Compound & Space group & Case & Functional & Remark & Result & measured \\
\hline
GaP (gallium phosphide) & No. 216 & interstitial-type Frank partial dislocation, (111) stacking fault bounded by 1/3⟨111⟩ partials running along ⟨110⟩, minimum-energy core found, arrayed dipoles with a core-to-core spacing of 19 Å & dielectric-dependent r2SCAN hybrid on r2SCAN geometries & not checked against measurements; the cell has little or no gap, so it may not be converged; a split core, whose energy depends on the cell & average line energy of the Ga- and P-terminated dislocation cores, sum of core, elastic strain and fault terms 1.130 eV/Å & - \\
gaseous WOCl4(AsH3) & - & name: (arsine)tetrachlorooxotungsten & binary-encounter-Bethe (BEB) theory on Hartree-Fock orbitals with an ωB97M-V threshold & not checked against measurements; Hartree-Fock's electronic state may differ from DFT's & total electron-impact ionization cross section Q_ion(12 eV) 0.256 Å²; total electron-impact ionization cross section Q_ion(15 eV) 2.00 Å²; total electron-impact ionization cross section Q_ion(20 eV) 7.06 Å²; total electron-impact ionization cross section Q_ion(30 eV) 14.1 Å²; total electron-impact ionization cross section Q_ion(50 eV) 19.9 Å²; total electron-impact ionization cross section Q_ion(70 eV) 21.1 Å² & - \\
water-induced splitting of the Si–N linkage of Si(NHSiH₃)(OH)₂-NHSiH₃ (a molecular model of silicon nitride) in aqueous media & - & 3 additional explicit water molecules, pure water, associative mechanism & r2SCAN-D4/SMD//B3LYP-D4 & this method missed its lab check & G(reactant complex) − G(separated reactants) at 25 °C 7.2 kJ/mol; Gibbs activation energy ΔG‡ of TS1 measured from the separate reactants (2 H transfers with formation of the Si-O bond, 25 °C) 74.6 kJ/mol; ΔG of the first intermediate (adduct) vs. separated reactants at 25 °C 76.4 kJ/mol; relative Gibbs energy of TS2 (hydrogen transfer, 25 °C, separated reactants as zero) 77.2 kJ/mol; Gibbs free energy of the second intermediate (adduct) relative to the separated reactants at 25 °C 21.3 kJ/mol; Gibbs energy ΔG of the post-reactive complex relative to the reactants at infinite separation (25 °C) -22.1 kJ/mol & - \\
β-Ga₂O₃ & No. 12 & Ge_Ga, 4i Wyckoff site, 4 O neighbours, mean distance 1.85 Å & DD-RSH-CAM + a hydrogenic model with r2SCAN's band mass & the host's gap may be too wide; this method missed its lab check & (0/+) thermodynamic transition level above the valence band edge 5.71 eV; (0/+) thermodynamic transition level below the conduction band edge 0.03 eV & Ga2O3 (β, C2/m): defect level below the conduction band = 30 meV (for Ge, donor, Ga site, temperature-dependent Hall effect), defect level below the conduction band = 30 meV (for Ge, shallow donor, temperature-dependent Hall effect) \\